Ra$_2$TeF$_2$ (I4/mmm), (100) surface plane, film thickness 6.6 Å / r²SCAN / mean NN distance 2.794 Å / film thickness t from the outermost nuclear positions 4.434 Å / shortest interatomic distance 2.523 Å
Ru$_5$TaTi$_4$ (P4/mmm), (110) surface plane, film thickness 6.5 Å / r²SCAN / mean NN distance 2.604 Å / film thickness t from the outermost nuclear positions 4.477 Å / shortest interatomic distance 2.529 Å